crystal	space group	system	functional	remark	formation enthalpy [eV]
ordered WS$_{0.25}$Te$_{1.75}$	P3m1	neutral $\mathrm{V_{Te}}$ (site 3 of 7), 36-atom supercell, referenced to the pure elements	DFT-LDA	doubtful: it includes the strain energy of another functional's geometry	3.04
LaY$_{2}$ScIn$_{4}$	R$\bar{3}$m	neutral $\mathrm{In_{Y}}$, 32-atom supercell, referenced to the pure elements	r²SCAN	-	0.48
MgLaCu$_{2}$Ga$_{2}$	C2/m	neutral $\mathrm{La_{Cu}}$, 24-atom supercell, referenced to the pure elements	r2SCAN+SOC	doubtful: it includes the strain energy of another functional's geometry	1.56
MgSn$_{3}$Zn$_{2}$O$_{6}$	Cm	neutral $\mathrm{V_{Sn}}$ (site 1 of 3), 24-atom supercell, referenced to the pure elements	r2SCAN+D3(BJ)	-	5.21
Na$_{2}$BiSbTe$_{4}$	P2/m	neutral $\mathrm{Sb_{Bi}}$, 32-atom supercell, referenced to the pure elements	r²SCAN	-	0.44
KNa$_{2}$ScBr$_{6}$	R3	neutral $\mathrm{V_{Br}}$ (next to 1 Sc), 40-atom supercell, referenced to the pure elements	GGA-PBEsol	-	3.57
HfFe$_{4}$Ge$_{2}$	P4$_{2}$/mnm	neutral $\mathrm{V_{Ge}}$, 28-atom supercell, referenced to the pure elements	PET-OMat-S (machine-learned potential)	-	2.18
ordered Zr$_{0.25}$Ti$_{0.75}$Te$_{2}$	-	neutral $\mathrm{V_{Te}}$ (next to 2 Ti and 1 Zr) in a sheet, 36-atom supercell, referenced to the pure elements	mBEEF	doubtful: it includes the strain energy of another functional's geometry	1.71
BaO$_{6}$Br$_{2}$	C2/c	neutral $\mathrm{V_{O}}$ (site 2 of 3), 36-atom supercell, referenced to the pure elements	r²SCAN	-	0.85
Mg$_{4}$Pb$_{4}$S$_{7}$Se	C2/m	neutral $\mathrm{V_{Pb}}$ (site 2 of 2), 32-atom supercell, referenced to the pure elements	PET-OMat-S (machine-learned potential)	-	1.89
Zn$_{2}$In$_{2}$S$_{5}$	-	neutral $\mathrm{V_{Zn}}$ (site 2 of 2) in a sheet, 36-atom supercell, referenced to the pure elements	GGA-PBEsol	-	0.99
Ba2Pt3ZnSi4	P-4m2	neutral Zn-on-Pt antisite (5-fold site), 30-atom cell, from the pure elements	GAM	doubtful: it includes the strain energy of another functional's geometry	1.79
RuRh$_{2}$Ga$_{3}$	P$\bar{3}$m1	neutral $\mathrm{V_{Ru}}$, 36-atom supercell, referenced to the pure elements	GGA-PBEsol	-	0.73
Mg$_{5}$In	Cmmm	neutral $\mathrm{Mg_{In}}$, In-rich limit, 36-atom supercell	HSE	doubtful: it includes the strain energy of another functional's geometry	0.60
HfTa3Si2	Fmm2	neutral Ta vacancy (next to 3 Hf, 4 Si and 8 Ta), 36-atom cell, from the pure elements	r²SCAN	-	2.68
Ag2Cu5Al5	P3m1	neutral Cu-on-Al antisite (site 5 of 5), 48-atom cell, from the pure elements	OFR2	doubtful: it includes the strain energy of another functional's geometry	-0.45
MgLa$_{14}$Bi	P4/mmm	neutral $\mathrm{V_{La}}$ (site 3 of 5), 32-atom supercell, referenced to the pure elements	r2SCAN+D3(BJ)+SOC	doubtful: it includes the strain energy of another functional's geometry	1.45
Y$_{4}$P$_{3}$Se	I4/mmm	neutral $\mathrm{P_{i}}$, 32-atom supercell, referenced to the pure elements	r²SCAN	-	3.40
Zr$_{3}$N$_{2}$S	P6$_{3}$/mmc	neutral $\mathrm{V_{S}}$, 48-atom supercell, referenced to the pure elements	r²SCAN	-	4.13
LiMgBN$_{2}$	I$\bar{4}$m2	neutral $\mathrm{V_{Mg}}$, 45-atom supercell, referenced to the pure elements	SevenNet-l3i5 (machine-learned potential)	-	4.99
ordered CaMg$_{0.5}$Zn$_{1.5}$	R$\bar{3}$m	neutral $\mathrm{Ca_{i}}$, 24-atom supercell, referenced to the pure elements	PET-MAD-S 1.6 (machine-learned potential)	-	1.59
Pt$_{4}$SSe$_{4}$Te$_{3}$	Pm	neutral $\mathrm{Pt_{Se}}$ (site 1 of 4), 24-atom supercell, referenced to the pure elements	rVV10	-	1.01
SrPd$_{2}$Ga$_{3}$	P6/mmm	neutral $\mathrm{V_{Ga}}$, 36-atom supercell, referenced to the pure elements	HSE	doubtful: it includes the strain energy of another functional's geometry	1.28
Ti$_{2}$NbAl$_{3}$	Cmmm	neutral $\mathrm{Ti_{Nb}}$, 36-atom supercell, referenced to the pure elements	GGA-PBEsol	-	-0.15